Calculated properties

formula & space group & case & theory & result \\
\hline
UCu5 & F-43m, cubic & - & HSE06 & electronic DOS in a window of about ±0.2 eV centered on the Fermi energy 0.951 states/eV per atom \\
HfTaSnSe6 & Cm & at 3 GPa & HSE06+D3(BJ) & electronic DOS in a window of about ±0.2 eV centered on the Fermi energy 0.151 states/eV per atom \\
Y3Cd4Al2 & C2/m, monoclinic & - & HSE06 & electronic DOS in a window of about ±0.2 eV centered on the Fermi energy 0.544 states/eV per atom \\
Mo4Co3Ir & Pmm2, orthorhombic & at 6 GPa & PBEsol & electronic DOS in a window of about ±0.2 eV centered on the Fermi energy 0.896 states/eV per atom \\
ordered V3Ge0.5Sn0.5 & Pm-3, cubic & at 6 GPa & PBEsol & electronic DOS in a window of about ±0.2 eV centered on the Fermi energy 1.503 states/eV per atom \\
V2Os & P-3m1, trigonal & - & LDA & electronic DOS in a window of about ±0.2 eV centered on the Fermi energy 0.649 states/eV per atom; mean Fermi speed 4.854 10⁵ m/s \\
germanium selenide & P63/mmc, hexagonal & - & rMS-RPBEl & electronic DOS in a window of about ±0.2 eV centered on the Fermi energy 0.142 states/eV per atom \\
ZrIr2Co & P4/mmm & -1.2% biaxial strain in the (100) plane & HISS+SOC & electronic DOS in a window of about ±0.2 eV centered on the Fermi energy 0.446 states/eV per atom; mean Fermi speed 5.688 10⁵ m/s; E_strained − E_unstrained 5.399 meV/atom; mean in-plane stress σ_∥ (positive = tensile) -4.931 GPa \\
La2Mn3ZnSi4 & P-4m2, tetragonal & spins ferromagnetic & PBEsol & electronic DOS in a window of about ±0.2 eV centered on the Fermi energy 0.681 states/eV per atom; spin polarisation in the vicinity of the Fermi level -24.90 %; maximum atom-resolved spin moment 2.771 μ_B \\
UPt2Sn & P63/mmc, hexagonal & +2.4% biaxial strain in the (0001) plane & HSE06 & electronic DOS in a window of about ±0.2 eV centered on the Fermi energy 0.625 states/eV per atom; spin polarisation in the vicinity of the Fermi level 10.43 %; maximum atom-resolved spin moment 1.983 μ_B \\
MnAuNiAl & Pmmm, orthorhombic & on the lattice of MnRhNiAl & r2SCAN & electronic DOS in a window of about ±0.2 eV centered on the Fermi energy 0.454 states/eV per atom; mean Fermi speed 5.786 10⁵ m/s; spin polarisation in the vicinity of the Fermi level -26.39 %; maximum atom-resolved spin moment 3.873 μ_B; orbital part of the moment on the most strongly magnetic element 0.007 μ_B \\
Pd2Ga3 & P63/mmc, hexagonal & - & rev-vdW-DF2 & electronic DOS in a window of about ±0.2 eV centered on the Fermi energy 0.369 states/eV per atom \\
1T-tantalum disulfide & - & - & r2SCAN+rVV10 & electronic DOS in a window of about ±0.2 eV centered on the Fermi energy 0.505 states/eV per atom; mean Fermi speed 5.313 10⁵ m/s \\
Sr2Ti2Sb2OF2 & I4/mmm, tetragonal & -1% biaxial strain in the (001) plane & TPSS & electronic DOS in a window of about ±0.2 eV centered on the Fermi energy 0.405 states/eV per atom \\
Ti2ZnO & Cmcm, orthorhombic & - & rev-vdW-DF2 & electronic DOS in a window of about ±0.2 eV centered on the Fermi energy 0.748 states/eV per atom \\
Mg5Y & C2/m, monoclinic & - & PBEsol & electronic DOS in a window of about ±0.2 eV centered on the Fermi energy 0.545 states/eV per atom; energy relative to the Cmmm phase 29.43 meV/atom \\
Ti2Co3Ni2Al3 & P4mm, tetragonal & +3% uniaxial strain along [100] & r2SCAN & electronic DOS in a window of about ±0.2 eV centered on the Fermi energy 0.515 states/eV per atom; spin polarisation in the vicinity of the Fermi level 32.88 %; maximum atom-resolved spin moment 1.292 μ_B \\
dizirconium silicide & I4/mcm, tetragonal & - & LDA & electronic DOS in a window of about ±0.2 eV centered on the Fermi energy 0.517 states/eV per atom \\
MnPd2Ga & Fm-3m & - & LDA (VWN) & electronic DOS in a window of about ±0.2 eV centered on the Fermi energy 0.505 states/eV per atom; mean Fermi speed 5.983 10⁵ m/s; spin polarisation in the vicinity of the Fermi level -21.89 %; maximum atom-resolved spin moment 3.663 μ_B \\
rock-salt niobium carbide & Fm-3m, cubic & - & OFR2 & electronic DOS in a window of about ±0.2 eV centered on the Fermi energy 0.368 states/eV per atom; mean Fermi speed 8.032 10⁵ m/s \\
Ti2CoAl5 & C2/m, monoclinic & - & LDA & electronic DOS in a window of about ±0.2 eV centered on the Fermi energy 0.645 states/eV per atom \\
TaTiRu3Co3 & P-4m2, tetragonal & - & PBEsol & electronic DOS in a window of about ±0.2 eV centered on the Fermi energy 1.206 states/eV per atom \\
Ni3Au2CuSn2 & Pm, monoclinic & +1.2% uniaxial strain along [100] & r2SCAN+SOC & electronic DOS in a window of about ±0.2 eV centered on the Fermi energy 0.535 states/eV per atom \\
PdPt3GeSi3 & R3m, rhombohedral & - & vdW-DF-cx & electronic DOS in a window of about ±0.2 eV centered on the Fermi energy 0.191 states/eV per atom \\
La5Ag4Cd & P4/mmm & +2% biaxial strain in the (001) plane, other dimensions held & PBEsol & electronic DOS in a window of about ±0.2 eV centered on the Fermi energy 1.133 states/eV per atom; mean in-plane stress σ_∥ (positive = tensile) 2.132 GPa \\
GeSnC & Ima2, orthorhombic & - & LDA & electronic DOS in a window of about ±0.2 eV centered on the Fermi energy 0.350 states/eV per atom \\
RuPd3Ge4 & Pm, monoclinic & - & PBEsol & electronic DOS in a window of about ±0.2 eV centered on the Fermi energy 0.347 states/eV per atom \\
Sc4Sb2BiP & P-3m1, trigonal & - & HISS & electronic DOS in a window of about ±0.2 eV centered on the Fermi energy 0.145 states/eV per atom \\
Sc4RuRh & I422, tetragonal & at 4 GPa & r2SCAN & electronic DOS in a window of about ±0.2 eV centered on the Fermi energy 0.921 states/eV per atom; G_VRH 28.06 GPa; Young's modulus E in the Hill approximation 77.81 GPa; elastic modulus C11 172.3 GPa; elastic modulus C12 105.4 GPa; elastic modulus C13 66.53 GPa \\
PtRhNiAl3 & P4mm, tetragonal & +1.2% uniaxial strain along [110] & PBEsol & electronic DOS in a window of about ±0.2 eV centered on the Fermi energy 0.401 states/eV per atom \\
Si5GeC4 & Imm2 & +2% uniaxial strain along [100] & PBEsol & electronic DOS in a window of about ±0.2 eV centered on the Fermi energy 0.093 states/eV per atom; E_strained − E_unstrained 1.775 meV/atom; uniaxial normal stress (compression negative) 2.139 GPa \\
Fe2Sb3 & R-3c, rhombohedral & - & r2SCAN+rVV10 & electronic DOS in a window of about ±0.2 eV centered on the Fermi energy 0.674 states/eV per atom; spin polarisation in the vicinity of the Fermi level -26.57 %; maximum atom-resolved spin moment 2.437 μ_B \\